Computed values

DD-PBE0 run on N on O's site in amorphous In-Ga oxide (In:Ga = 2:1), at an O site originally bonded to Ga at 1.81 Å, In at 2.14 Å, In at 2.28 Å (remark: a learned potential made the glass; not checked against measurements, and a related check on crystals missed; a single hole may be bound too weakly; one site in one model) finished: donor ionization energy (+1/0) = 1.33 eV, Ec − ε(0/-1) = 0.65 eV, ε(+1/0) − Ev = 2.09 eV, acceptor ionization energy (0/-1) = 2.77 eV
ωB97X-D3(BJ) run on gaseous Sn(tBu)⁺, singlet, cation of: (tert-butyl)tin finished: Sn partial atomic charge (Hirshfeld) = 0.80 e, tBu group charge (Hirshfeld) = 0.20 e